Computed values

An O atom (bonded to 1 In, 1 Ga and 1 Zn; 2.60 Å from the defect) at interstitial H (charge -1; as H on metal; nearest metals Zn at 1.7 Å, Ga at 1.7 Å, Ga at 3.1 Å, In at 3.4 Å and In at 3.4 Å) in amorphous InGaZnO4 was studied in HSE06 on r2SCAN geometries (remark: such values missed their lab check; a learned potential made the glass; usually not the lowest form at this charge; includes a lasting rearrangement of the glass), where its ¹⁷O quadrupole coupling C_Q (eQV_zz/h) equals 5.00 MHz.